Simulation summary

crystal & system & method & remark & result \\
\hline
Si(100)-2×1:H, with a single H on every dimer atom & reaction Si-H* + Ru(dmpd)2 → Si-Ru(dmpd)* + Hdmpd (with further changes of bonds; Ru(dmpd)2 = bis(2,4-dimethylpentadienyl)ruthenium), simulation cell cross-section 1.18 nm² & r²SCAN+rVV10 & not checked against measurements & adsorbed-product state energy with respect to the isolated reactants -0.55 eV \\
hydroxylated rutile SnO2(110) with 4.7 terminal OH and 4.7 bridging OH per nm² & reaction O-Sn(NMe2)3* → O-SnH(NMe2)2* + MeN=CH2 (β-hydride elimination; following O-H* + Sn(NMe2)4 → O-Sn(NMe2)3* + HNMe2; the grafted Sn is bonded to one O and one OH of the surface), periodic surface cell, 1.29 nm² & r²SCAN+rVV10 & not checked against measurements; other bonds change too; sensitive to the slab's thickness & reaction energy to the separated products 1.25 eV; surface reaction energy excluding product desorption 0.60 eV; desorption energy E_des (gaseous product) 0.64 eV \\
the reaction (Cp)* → cyclo[CCHCHCHCH]* + H* on Si-terminated CoSi2(111) precovered with 2.0 Co(Cp) per nm² & 1.49 nm² cell & optB88-vdW//rev-vdW-DF2 & not checked against measurements & ΔEr (each adsorbed species calculated separately) -0.10 eV \\
dissociation of adsorbed C2H5 into CH3CH* and H* on Si-terminated C54 TiSi2(111) & - & r²SCAN+rVV10//rev-vdW-DF2 & not checked against measurements & ΔEr (each adsorbed species calculated separately) 0.42 eV \\
pristine Mo(110) & reaction MoCl5 → MoCl4* + Cl* at a full inhibitor layer of butylphosphonic acid (bound by BuPO3H2 → PC4H10O3* + ½ H2; 5.9 per nm²), less one molecule per cell,, simulation cell cross-section 1.54 nm² & r²SCAN+rVV10 & not checked against measurements; a product has no bond to the surface, and might desorb; the inhibitors move aside, over an unknown barrier; the reference layer relaxed to a lower form & adsorbed-product state energy with respect to the isolated reactants -2.17 eV \\
reaction step from Zn(C2H5)* and WF6* to Zn(C2H5)F* and WF5* on the W(110) facet & - & RPBE//rev-vdW-DF2 & this method puts whole depositions too far uphill; an adsorbed state has a lower form, perhaps behind a barrier; an adsorbate has partly split & ΔEr (each adsorbed species calculated separately) -1.40 eV \\
reaction RuO(chd)* → Ru(chd)* + O* on Ru(10-11) & chd: 1,3-cyclohexadiene & optB88-vdW//rev-vdW-DF2 & this method puts whole depositions too far uphill & ΔEr (each adsorbed species calculated separately) -0.33 eV \\
pristine Rh(111) surface & reaction Co(C5H5)(CO)* → Co(C5H5)* + CO* (further dissociation; following CoCp(CO)2 → Co(C5H5)(CO)* + CO*; the grafted Co is bonded to three Rh of the surface), periodic surface cell, 0.99 nm² & RPBE//r²SCAN+rVV10 & not checked against measurements; its electronic state is in doubt; r2SCAN+rVV10's magnetism here may be an artefact & ΔrE -0.28 eV; reaction energy into the product at the optimal site identified -0.43 eV \\
splitting of chemisorbed MoCl3 into adsorbed MoCl2 and a chlorine adatom on Si-terminated Mo5Si3(110) & - & RPBE//rev-vdW-DF2 & this method puts whole depositions too far uphill & ΔEr (each adsorbed species calculated separately) -0.06 eV \\
amorphous HfO2 surface with an OH density of 6.7 nm⁻² & reaction OH* + Hthd → thd* + H2O (Hthd = 2,2,6,6-tetramethyl-3,5-heptanedione (enol)), simulation cell cross-section 2.39 nm² & ωB97M-V//r²SCAN+rVV10 & not checked against measurements; one patch of a glass that a learned potential made; other bonds change too & overall reaction energy, separated reactants to separated products -0.73 eV; desorption energy E_des of the gas-phase product 0.88 eV \\
amorphous Si52N56H16 (a model of Si-rich SiN:H at 13 at.% H concentration) & reaction Si-N + HF → Si-F + H-N of one molecule with one Si-N bond, single site chosen for low TS energy: bond length 1.78 Å, attacked Si bound to 3 N and 1 Si, leaving N bound to 3 Si, Si–N–Si angles of 103° and 113° to the reacting bond & r²SCAN on r²SCAN+rVV10 geometries & the same calculation in r2SCAN+rVV10 missed its lab check on reaction energies; the glass is a bond-switching model; the attacked bond doesn't fully break & ΔE_rxn (vs. free molecule + empty glass, negative = favourable) -1.33 eV \\
AlN(0001), with NH2 on three in four of the top Al atoms and NH3 on the rest & reaction BuPO3H2 → PC4H10O3* + H* (BuPO3H2 = butylphosphonic acid), 1.00 nm² cell & optB88-vdW//r²SCAN+rVV10 & not checked against measurements; the polar slab has an unscreened field & adsorbed-product state energy with respect to the isolated reactants -1.62 eV \\